DFT results

[r²SCAN + spin-orbit coupling] strontium titanium oxide [Imma]: spin splitting of the valence band = 0.00 meV, spin-splitting parameter α of the valence band = 0.00 eV Å, spin-orbit-induced spin splitting in the conduction band = 0.00 meV, CB spin-splitting coefficient α = 0.00 eV Å
[r²SCAN shifted to the HSE06 gap] Ag4MgO6 [R-3m]: calculated absorption edge offset above E_g = 0.25 eV, direct-transition absorption onset at α = 10 × 10⁴ cm⁻¹ = 1.59 eV, direct absorption coefficient at 589 nm = 7.7 per μm, maximum theoretical PV efficiency for a 0.5-micrometer-thick absorber (direct absorption only) = 25.7 %